First-principles data

Compound & System & Theory & Remark & Binding energy E$_b$ of the ruthenium 3d5/2 level with respect to the Fermi energy after calibration to one experimental line [eV] & Ru 3d5/2 CLS relative to the substrate component [eV] \\
\hline
bare Ru(0001) & surface Ru atom (bonded to H and 9 Ru, and to C of the adsorbate; level with the adsorbate-free surface's top heavy atom) beside reacted EtI (split into C2H5 (on Ru) and I (on Ru)), coverage 0.99 per nm² & PBEsol ΔSCF on r²SCAN+rVV10 geometries & its lab check passed, but had no case like this; other products may be lower & 279.80 & -0.19 \\